Calculated properties

WCrCo2 [P4/mmm], neutral C interstitial, 32-atom cell, from the pure elements by r2SCAN → formation energy -0.10 eV
NaGeCl3 [No. 161], neutral Na vacancy defect (v_Na), 30-atom supercell, referenced to the pure elements by r2SCAN → formation energy 4.14 eV
Mn2YGe2 [No. 139], neutral Y vacancy defect (v_Y), 25-atom supercell, referenced to the pure elements by PET-OMat-S (machine-learned potential) → formation energy 3.69 eV
ordered In0.75Ga0.25Te [No. 65], neutral In vacancy defect (v_In) (site 1 of 2), 32-atom supercell, referenced to the pure elements by MS1 (remark: doubtful: it includes the strain energy of another functional's geometry) → formation energy 0.38 eV
Ta4NbMo2C7 [Cm], neutral C vacancy (next to 1 Mo, 2 Nb and 3 Ta), 42-atom cell, from the pure elements by r2SCAN+SOC → formation energy 0.32 eV
ZnCu3Te4 [No. 215], neutral O in an interstitial position (O_i), 32-atom supercell, referenced to the pure elements by HSE06 (remark: doubtful: it includes the strain energy of another functional's geometry) → formation energy -0.39 eV
AgIrBa2C [No. 123], neutral antisite Ir on the Ag sublattice (Ir_Ag), 30-atom supercell, referenced to the pure elements by PBEsol → formation energy 1.38 eV
La2Ir3CuP4 [P-4m2], neutral La vacancy, 30-atom cell, from the pure elements by PBEsol → formation energy 5.20 eV